* Bi₂AgS₃F (P2₁/m, monoclinic), (010) face, thickness t = 3.9 Å: PBEsol CBM depth below vacuum 3.93 eV
* MnPdTe4 (C2/m), (010) surface, 4.0 Å film: HLE17 calculated band-gap energy 0.00 eV
* aluminum selenide (Al₂Se₃), film with its surfaces parallel to the (110) planes, approximately 7 Å thick, with Te on the outermost Se sites: r2SCAN CBM depth below vacuum 3.56 eV
* francium telluride Fr₂Te₃ (Cmc2₁, orthorhombic), (110) face, thickness t = 6.9 Å: HSE06 γ_surf 0.10 J m⁻²
* gold indium tin antimonide AuIn₂Sn₂Sb (R3̄m, rhombohedral), (101̄0) face, thickness t = 9.2 Å: WC average DOS within approximately ±0.2 eV of the Fermi level 0.413 states/eV per atom
* lanthanum molybdenum oxide La₂MoO₅ (I4/m, tetragonal), Sb_{Mo}, 1 of 4 replaced: vdW-DF-cx (remark: doubtful: it includes the strain energy of another functional's geometry) substitutional energy 2.83 eV
* V-Mo-Ir compound VMo₄Ir₅ (P4/mmm, tetragonal), (110) face, thickness t = 7.7 Å: SevenNet-0 (machine-learned potential) γ_surf 2.63 J m⁻²
* orthorhombic lanthanum lutetium oxide, Hf_{La}, 1 of 8 replaced: OFR2 (remark: doubtful: it includes the strain energy of another functional's geometry) substitutional energy 2.99 eV
* GaB₂As₃ (Cm, monoclinic): PET-OMat-S (machine-learned potential) volume 16.8 A^3/atom
* Ti3Pt2Ga (P4/mmm), Hg substituting for Ga, 1 in 4: HSE06 average DOS within approximately ±0.4 eV of the Fermi level 0.705 states/eV per atom
* gallium aluminum selenide GaAlSe₃, neutral V_{Ga} in a sheet, pure-element reservoirs, 30-atom supercell: PET-OMat-S (machine-learned potential) defect formation energy 2.00 eV
* WZnAl2 (I-4m2), (100) surface, 9.2 Å film: HSE06 work function Φ 4.19 eV
* Th₂N₂S (P3̄m1, trigonal): CHGNet 0.3.0 (machine-learned potential) volume 19.7 A^3/atom
* Y-Au-Ga compound Y₃Au₄Ga₂ (C2/m, monoclinic), (010) face, thickness t = 9.0 Å: PBEsol work function Φ 4.08 eV
* SrAgBiSe3 (P21/m), (010) surface, 8.4 Å film: HSE06 calculated minimum direct energy gap 2.072 eV
* Ni-Ag-Cu compound NiAgCu₂ (R3̄m, rhombohedral): PET-OMat-S (machine-learned potential) lowest zone-centre optic mode frequency (negative when imaginary) 62.69 cm⁻¹
* TaNbMoRh (F-43m), Ir substituting for Rh, 1 in 8: HSE06 average DOS within approximately ±0.4 eV of the Fermi level 0.720 states/eV per atom
* cesium vanadium molybdenum oxide CsVMo₂O₈ (P3̄m1, trigonal), (101̄0) face, thickness t = 4.9 Å: PBEsol+SOC total magnetic moment per atom 0.17 μB/atom
* zirconium niobium phosphide ZrNb₂P (Cmcm, orthorhombic), neutral P_{Nb}, periodic cell with 24 atoms: r2SCAN average DOS within approximately ±0.4 eV of the Fermi level 0.466 states/eV per atom
* calcium manganese fluoride CaMnF₆ (Fm3̄m, cubic), (001) face, thickness t = 4.0 Å: PBEsol+U CBM depth below vacuum 5.67 eV
* ordered InP₀.₅Sb₀.₅ (P2₁/m, monoclinic): BEEF-vdW (remark: doubtful: it includes the strain energy of another functional's geometry) formation energy 0.14 eV/atom
* indium gallium arsenide In₂GaAs₃ (Cmc2₁, orthorhombic), (100) face, thickness t = 8.2 Å: r²SCAN+D3(BJ) ionisation energy 5.28 eV
* Heusler AlCo₂Ta, Mo_{Ta}, 1 of 8 replaced: PBEsol+DMFT largest long-lived d-shell local moment in the paramagnetic state 0.585 Bohr magnetons, maximum instantaneous local moment of a d shell 1.767 Bohr magnetons
* calcium carbide CaC₁₂ (P6/mmm, hexagonal), 2D slab, 2 layers thick: HSE06+D3(BJ) average DOS within approximately ±0.2 eV of the Fermi level 0.156 states/eV per atom
* SrGaSi (P-6m2): r2SCAN average DOS within approximately ±0.2 eV of the Fermi level 0.336 states/eV per atom, average v_F 6.508 10⁵ m/s
* ZnSnSSe, Br_{Se} in a sheet, 25% Br doping: r2SCAN (remark: doubtful) ionisation energy 5.18 eV
* In₃P₂As (P6₃mc, hexagonal), (101̄0) face, thickness t = 10.9 Å: HSEsol calculated band-gap energy 1.41 eV
* Pt₃PdO₂Cl₄ (C2/m, monoclinic): r2SCAN formation energy -0.48 eV/atom
* ThSb, (110) film, about 11 Å thick, with La for the outermost Th: r2SCAN average DOS within approximately ±0.2 eV of the Fermi level 0.718 states/eV per atom
* Ti₅GeSb₂ (C2/c, monoclinic), Si_{Ge}, 1 of 4 replaced: MACE-MPA-0 (machine-learned potential) substitutional energy -0.42 eV
* AgYSSe (Cmm2, orthorhombic), neutral V_{Y} (next to 4 S and 2 Se), pure-element reservoirs, 32-atom supercell: HSE06 (remark: doubtful: it includes the strain energy of another functional's geometry) defect formation energy 9.08 eV
* La-Y-Co compound LaYCo₂ (Amm2, orthorhombic), (010) face, thickness t = 6.0 Å: WC average DOS within approximately ±0.2 eV of the Fermi level 1.281 states/eV per atom